Calculated properties

Calculations on chalcopyrite ZnSiAs2 with GGA-PBEsol yield a ΔH_f of -0.2 eV/atom. In experiments on it, the formation enthalpy is -92.9 kJ/mol.

Calculations on MgY3C [Pm-3m, No. 221] with r2SCAN-L yield a ΔH_f of -0.3 eV/atom.